DFT results

compound  space group  system  method  remark  calculated smallest direct gap [eV]  expt.
ordered Ge0.75Si0.25  No. 156  -  HSE  -  0.716  -
SrCO3  Imm2  on the lattice of BaCO3  B3PW91  -  6.261  -
InIrMgZr  No. 216  -  EV93  -  1.365  -
F6He2SrTi  No. 225  -  GGA-PBEsol  -  4.912  -
BiBr6LiNa2  No. 146  -  HSE  -  4.375  -
O7Sr2Ta2  No. 63  -  MN15-L  -  3.735  band gap 4.5 eV
ordered Li3AuI0.5Br1.5  No. 5  -  r²SCAN  -  2.612  -
AuLaPbSeTe2  No. 63  with the lattice vectors of PbLaAgSeTe2  DFT-LDA  -  0.652  -
ordered W0.75Mo0.25S1.25Se0.75  No. 156  +1.6% [11-20] uniaxial strain  GFN1-xTB (tight binding)  doubtful: it relaxed to a cell whose proportions differ from the given one's by over 8%  0.944  -
AlAuS2  No. 166  (0001) in-plane biaxial strain of -1%  HSE  -  3.021  -
Cd3Hg3SeTe5  No. 156  -  HSE  -  0.202  -
InO4ScZn  No. 160  with the lattice vectors of InGaZnO4  r²SCAN  -  2.585  -